Computed values

crystal, symmetry, system, theory, remark, substitution energy E_sub [eV]
Hf₃S₄Se₂, -, "vanadium substituting for Hf in a sheet, site fraction 1/12", PET-OMat-S (machine-learned potential), -, 2.63
SrLaIr, P21/m, "Pt substituting for Ir, 1 in 8", HSE06 hybrid DFT, -, -1.20
tetragonal yttrium vanadate (YVO₄), I4₁/amd, "Nb substituting for Y, site fraction 1/6", r2SCAN meta-GGA, -, 5.30
orthorhombic Zn₂VO₄, Imma, "Au substituting for Zn (4-fold site), site fraction 1/8", N12, doubtful: it includes the strain energy of another functional's geometry, 3.62
orthorhombic Ba₂Cu₄SnGe₃, C222, "Sb substituting for Ge (4-fold site), site fraction 1/9", DFT (PBEsol), -, -0.26
RuIrCu2Al8, C222, "Pb substituting for Al (next to 11 Al, 2 Cu, 1 Ir and 1 Ru), 1 in 24", PET-OMat-S (machine-learned potential), -, 1.25
tetragonal ScGeO, P4/nmm, "Cl substituting for O, site fraction 1/8", DFT (PBEsol), -, 4.50
orthorhombic HgZn₃SeTe₃, Amm2, "Ga substituting for Zn (next to 1 Se and 3 Te), site fraction 1/12", HSE06 hybrid DFT, doubtful: it includes the strain energy of another functional's geometry, 1.22
tetragonal tungsten hemiboride (W₂B), I4/mcm, "Nb substituting for W, site fraction 1/16", r2SCAN+SOC, -, -0.49
rhombohedral Pd₈AuSn₆, R-3, "Pt substituting for Pd (12-fold site), site fraction 1/16", PET-OMat-S (machine-learned potential), -, 0.27
1T-vanadium(IV) sulfide, -, "Sb substituting for S, site fraction 1/18", r2SCAN+D3(BJ), doubtful: it includes the strain energy of another functional's geometry, 1.63
triclinic Pd₂BiO₄, P-1, "In substituting for Bi, site fraction 1/4", r2SCAN+SOC, doubtful: it includes the strain energy of another functional's geometry, -0.71
monoclinic Rb₂ZnAsH, P2₁/m, "Ga substituting for Zn, site fraction 1/6", AM05, doubtful: it includes the strain energy of another functional's geometry, 0.53
rhombohedral MgMnIn₄Se₈, R3m, "Bi substituting for Se (next to 3 In and 1 Mg), site fraction 1/16", BLYP, not the ground state; doubtful: it includes the strain energy of another functional's geometry, 2.03
trigonal MgCuSi, P31m, "Sn substituting for Si (next to 6 Cu and 3 Mg), site fraction 1/9", PET-MAD-S 1.6 (machine-learned potential), -, 0.14
GaAlNAs, P2221, "Sb substituting for As, 1 in 8", DFT-LDA, doubtful: it includes the strain energy of another functional's geometry, 1.39
PtSSe, -, "P substituting for Se (site 3 of 4) in a sheet, site fraction 1/12", DFT (PBEsol), -, 0.98
tetragonal Mg₃TiNi₄, P4/mmm, "Fe substituting for Ni (9-fold site), site fraction 1/16", MACE-MPA-0 (machine-learned potential), -, 0.51
rhombohedral Nb₇Pt, R-3m, "Au substituting for Pt, site fraction 1/4", r2SCAN meta-GGA, -, 1.34
Sb4Se3Te3, Cm, "As substituting for Te (site 2 of 3), 1 in 9", r2SCAN+D3(BJ), -, 0.68
Mg2C3, C2/m, "Al substituting for Mg, 1 in 24", WC, doubtful: it includes the strain energy of another functional's geometry, 1.41
Ba2Pd3Ga4Sn, C222, "Al substituting for Ga (site 1 of 3), 1 in 12", HSE06 hybrid DFT, doubtful: it includes the strain energy of another functional's geometry, -0.07
ordered Zr₀.₇₅Ti₀.₂₅Te₂, -, "As substituting for Te (next to 1 Ti and 2 Zr) in a sheet, site fraction 1/24", DFT (PBEsol), doubtful, 0.76
monoclinic Sn₂Ge₃SSe₄, Cm, "Tl substituting for Sn (next to 6 Se), site fraction 1/6", HSE06 hybrid DFT, doubtful: it includes the strain energy of another functional's geometry, -0.08